{"formula": "YRe2SiC", "sg": "Cmcm, no. 63", "case": "ε_biax = -2% in the (001) plane", "xc": "PET-OMat-S (machine-learned potential)", "energy relative to the unstrained structure [meV per atom]": 14.19, "average in-plane stress (σ_xx + σ_yy)/2 (tensile > 0) [GPa]": -7.614}
{"formula": "Bi3SbTe6", "case": "freestanding sheet, uniaxially strained by +2.4% along a shortest lattice vector, transverse dimensions unchanged", "xc": "DFT (PBE)", "energy relative to the unstrained structure [meV per atom]": 3.006, "uniaxial stress as force per unit width (positive for tension) [N/m]": 1.246}
{"formula": "Co2NiSn2S2", "sg": "C2/m", "case": "-2.25% biaxial strain in the (001) plane", "xc": "MACE-MPA-0 (machine-learned potential)", "energy relative to the unstrained structure [meV per atom]": 9.974, "average in-plane stress (σ_xx + σ_yy)/2 (tensile > 0) [GPa]": -4.708}
{"formula": "ordered Ga0.75Al0.25As", "sg": "R3m, no. 160", "case": "+3% uniaxial deformation along [1-100]", "xc": "PET-OMat-S (machine-learned potential)", "energy relative to the unstrained structure [meV per atom]": 6.653, "σ (uniaxial, tension positive) [GPa]": 2.962}
{"formula": "ordered MoSe1.5Te0.5", "sg": "P3m1, no. 156", "case": "-1.5% uniaxial deformation along [0001]", "xc": "DFT-LDA", "energy relative to the unstrained structure [meV per atom]": 1.019, "σ (uniaxial, tension positive) [GPa]": -1.107}
{"formula": "La2MnFeO6", "sg": "R-3", "case": "+2% uniaxial strain along [0001]", "xc": "PET-OMat-S (machine-learned potential)", "remark": "not the ground state", "energy relative to the unstrained structure [meV per atom]": 2.959, "σ (uniaxial, tension positive) [GPa]": 3.813}
{"formula": "La4HfTi3O14", "sg": "R-3m, no. 166", "case": "ε_biax = -2.4% in the (0001) plane", "xc": "PET-MAD-S 1.6+D3(BJ) (machine-learned potential)", "energy relative to the unstrained structure [meV per atom]": 16.30, "average in-plane stress (σ_xx + σ_yy)/2 (tensile > 0) [GPa]": -8.716}
{"formula": "orthorhombic NiGe", "sg": "Pnma, no. 62", "case": "+3.38% [001]/[010] shear strain", "xc": "DFT (PBE)", "energy relative to the unstrained structure [meV per atom]": 3.608, "tangential stress [GPa]": 2.408}
{"formula": "AuCu5Sn6", "sg": "P-3m1, no. 164", "case": "ε_biax = -1.5% in the (10-10) plane", "xc": "PET-OMat-S (machine-learned potential)", "energy relative to the unstrained structure [meV per atom]": 3.036, "average in-plane stress (σ_xx + σ_yy)/2 (tensile > 0) [GPa]": -1.525}
{"formula": "W3Mo2", "sg": "C2/m", "case": "+0.8% biaxial strain in the (001) plane", "xc": "PET-OMat-S (machine-learned potential)", "energy relative to the unstrained structure [meV per atom]": 3.139, "average in-plane stress (σ_xx + σ_yy)/2 (tensile > 0) [GPa]": 3.891}
{"formula": "perovskite RbMnF3", "sg": "Pm-3m", "case": "-2% biaxial strain in the (001) plane", "xc": "CHGNet 0.3.0 (machine-learned potential)", "energy relative to the unstrained structure [meV per atom]": 5.106, "average in-plane stress (σ_xx + σ_yy)/2 (tensile > 0) [GPa]": -2.709}
{"formula": "CoNi3Cu8", "sg": "Pm-3m, no. 221", "case": "ε_biax = -2.4% in the (110) plane", "xc": "SevenNet-l3i5 (machine-learned potential)", "energy relative to the unstrained structure [meV per atom]": 3.662, "average in-plane stress (σ_xx + σ_yy)/2 (tensile > 0) [GPa]": -2.429}
{"formula": "HgMnSSe", "sg": "Cm, no. 8", "case": "ε_biax = +1.5% in the (001) plane", "xc": "PET-OMat-S (machine-learned potential)", "remark": "doubtful", "energy relative to the unstrained structure [meV per atom]": 2.745, "average in-plane stress (σ_xx + σ_yy)/2 (tensile > 0) [GPa]": 1.119}
{"formula": "BaSrZr2O6", "sg": "Amm2, no. 38", "case": "-2.4% uniaxial deformation along [001]", "xc": "DFT (PBEsol)", "energy relative to the unstrained structure [meV per atom]": 5.224, "σ (uniaxial, tension positive) [GPa]": -4.826}
{"formula": "Ni3Fe", "sg": "R-3m, no. 166", "case": "-3.6% axial strain along [0001] at fixed cross-section", "xc": "EAM (force field)", "energy relative to the unstrained structure [meV per atom]": 15.54, "σ (uniaxial, tension positive) [GPa]": -12.99}
{"formula": "RbAuC2N2", "sg": "R-3, no. 148", "case": "(0001) in-plane biaxial strain of +1.6%, no out-of-plane cell relaxation", "xc": "revPBE", "energy relative to the unstrained structure [meV per atom]": 0.751, "average in-plane stress (σ_xx + σ_yy)/2 (tensile > 0) [GPa]": 0.239}
{"formula": "CdZnSeTe", "sg": "R3m", "case": "+1.5% uniaxial strain along [1-100]", "xc": "PET-MAD-S 1.6 (machine-learned potential)", "energy relative to the unstrained structure [meV per atom]": 0.979, "σ (uniaxial, tension positive) [GPa]": 0.760}
{"formula": "LuNi4P2", "sg": "P42/mnm, no. 136", "case": "ε_biax = +0.75% in the (100) plane", "xc": "MACE-MPA-0 (machine-learned potential)", "energy relative to the unstrained structure [meV per atom]": 1.094, "average in-plane stress (σ_xx + σ_yy)/2 (tensile > 0) [GPa]": 1.825}
{"formula": "MgScGaSnN4", "sg": "Pm", "case": "+1.2% biaxial strain in the (100) plane", "xc": "DFT (PBE)", "energy relative to the unstrained structure [meV per atom]": 2.836, "average in-plane stress (σ_xx + σ_yy)/2 (tensile > 0) [GPa]": 2.754}
{"formula": "ordered SnS0.6Se1.4", "sg": "P3m1, no. 156", "case": "ε_biax = +3% in the (0001) plane", "xc": "DFT-LDA", "energy relative to the unstrained structure [meV per atom]": 14.73, "average in-plane stress (σ_xx + σ_yy)/2 (tensile > 0) [GPa]": 3.032}
{"formula": "ordered Ga0.75Al0.25N", "sg": "P3m1, no. 156", "case": "-2.25% uniaxial deformation along [0001]", "xc": "GFN1-xTB (tight binding)", "energy relative to the unstrained structure [meV per atom]": 3.610, "σ (uniaxial, tension positive) [GPa]": -4.013}
{"formula": "beta-Fe2PO5", "sg": "I41/amd, no. 141", "case": "+1.6% uniaxial deformation along [001]", "xc": "MACE-MPA-0 (machine-learned potential)", "energy relative to the unstrained structure [meV per atom]": 1.300, "σ (uniaxial, tension positive) [GPa]": 2.243}
{"formula": "ordered GaAs0.2Sb0.8", "sg": "Imm2, no. 44", "case": "+0.75% uniaxial deformation along [100]", "xc": "MACE-MPA-0 (machine-learned potential)", "energy relative to the unstrained structure [meV per atom]": 0.337, "σ (uniaxial, tension positive) [GPa]": 0.503}
{"formula": "ordered Si0.5Ge0.5", "sg": "P-3m1, no. 164", "case": "(0001) in-plane biaxial strain of +4.5%, no out-of-plane cell relaxation", "xc": "Tersoff (force field)", "energy relative to the unstrained structure [meV per atom]": 53.09, "average in-plane stress (σ_xx + σ_yy)/2 (tensile > 0) [GPa]": 8.044}
{"formula": "Pt2Mo-type VNi2", "case": "-2% uniaxial deformation along [010]", "xc": "MEAM (force field)", "remark": "doubtful: it relaxed to a cell whose proportions differ from the given one's by over 8%", "energy relative to the unstrained structure [meV per atom]": 6.853, "σ (uniaxial, tension positive) [GPa]": -8.589}
{"formula": "ordered HgS0.5Te0.5", "sg": "R3m, no. 160", "case": "+1.5% axial strain along [11-20] at fixed cross-section", "xc": "SevenNet-0 (machine-learned potential)", "energy relative to the unstrained structure [meV per atom]": 1.042, "σ (uniaxial, tension positive) [GPa]": 0.685}
{"formula": "Pb2ZrSnO6", "sg": "I4mm, no. 107", "case": "ε_biax = +1% in the (001) plane", "xc": "DFT (PBE)", "energy relative to the unstrained structure [meV per atom]": 1.855, "average in-plane stress (σ_xx + σ_yy)/2 (tensile > 0) [GPa]": 2.271}
{"formula": "ordered Ge0.5Si0.5O2", "sg": "Cmmm, no. 65", "case": "-1.2% uniaxial deformation along [100]", "xc": "DFT (PBE)", "energy relative to the unstrained structure [meV per atom]": 1.981, "σ (uniaxial, tension positive) [GPa]": -5.562}
{"formula": "Li2PbSn", "sg": "P4/mmm", "case": "-3% uniaxial strain along [110]", "xc": "MACE-MPA-0 (machine-learned potential)", "energy relative to the unstrained structure [meV per atom]": 1.711, "σ (uniaxial, tension positive) [GPa]": -0.849}
{"formula": "GeSi5", "sg": "Cm", "case": "+2.4% biaxial strain in the (001) plane", "xc": "PET-OMAD-S (machine-learned potential)", "energy relative to the unstrained structure [meV per atom]": 13.35, "average in-plane stress (σ_xx + σ_yy)/2 (tensile > 0) [GPa]": 3.897}
{"formula": "GaAl2P3", "sg": "P3m1, no. 156", "case": "(0001) in-plane biaxial strain of -2.4%, no out-of-plane cell relaxation", "xc": "GFN1-xTB (tight binding)", "energy relative to the unstrained structure [meV per atom]": 13.73, "average in-plane stress (σ_xx + σ_yy)/2 (tensile > 0) [GPa]": -4.578}
{"formula": "Ge2Sb2S5", "sg": "Cm", "case": "+2% biaxial strain in the (001) plane", "xc": "r2SCAN meta-GGA", "energy relative to the unstrained structure [meV per atom]": 3.094, "average in-plane stress (σ_xx + σ_yy)/2 (tensile > 0) [GPa]": 0.876}